[DFT-PBEsol] InCuAu(110) surface (space group I4mm, no. 107), 9.6 Å thin film: γ_surf = 0.64 J/m2